SrAu2B2 in Fddd was studied in hybrid DFT (HSE06), where its computed band gap equals 0.00 eV.
Within HSE06@PBE, orthorhombic InAlPAs in Pmm2, orthorhombic (at 3 gigapascals) is found to have a computed band gap of 1.72 eV.
Within hybrid DFT (HSE06), orthorhombic Sr2IrPtGa4 in Amm2, orthorhombic (biaxially strained by +1.5% in the (001) plane) is found to have a computed band gap of 0.00 eV.
Within hybrid DFT (HSE06), tetragonal Sn3SeTe2 in I4/mmm, tetragonal (at 4 gigapascals) is found to have a computed band gap of 0.00 eV.
orthorhombic CsPbI3 in Cmcm, orthorhombic (biaxially strained by -0.8% in the (001) plane) was studied in B3LYP, where its computed band gap equals 3.52 eV.
tetragonal Hf5FeAg4 in P4/mmm, tetragonal was studied in hybrid DFT (HSE06) (remark: doubtful: the cell isn't fully relaxed), where its computed band gap equals 0.00 eV.
hexagonal In5C3N in P6_3mc, hexagonal was studied in vdW-DF-cx, where its computed band gap equals 0.00 eV.
Within hybrid DFT (HSE06), triclinic Nb3VO10 in P1, triclinic (biaxially strained by +1.6% in the (001) plane) is found to have a computed band gap of 3.41 eV.
Within DD-RSH-CAM, tetragonal CO2 in P4_2/mnm, tetragonal is found to have a computed band gap of 12.40 eV.
Within HSEsol, orthorhombic Zn3STe2 in C222, orthorhombic (biaxially strained by -0.75% in the (001) plane) is found to have a computed band gap of 1.09 eV.
Within hybrid DFT (HSE06), tetragonal MnCo2InN in P4/mmm, tetragonal (+1.6% uniaxial deformation along [001]) is found to have a computed band gap of 0.00 eV.
Ga2B3N5 in Cm (-1.5% biaxial strain in the (010) plane) was studied in GW (G0W0@r²SCAN), where its computed band gap equals 4.49 eV.
Within DFT (r2SCAN), monoclinic MgSnSi2O7 in C2, monoclinic (constrained to the MgTiSi2O7 lattice) is found to have a computed band gap of 4.77 eV.
tetragonal Bi2OSe2 in P4/nmm, tetragonal (at 2 gigapascals) was studied in HSE06+D3(BJ), where its computed band gap equals 1.11 eV.
Cs2BaCd2Te4 in C2/m was studied in hybrid DFT (HSE06), where its computed band gap equals 2.24 eV.
Within DFT (LDA), orthorhombic LaZn4Ga2 in Cmmm, orthorhombic (at 5 gigapascals) is found to have a computed band gap of 0.00 eV.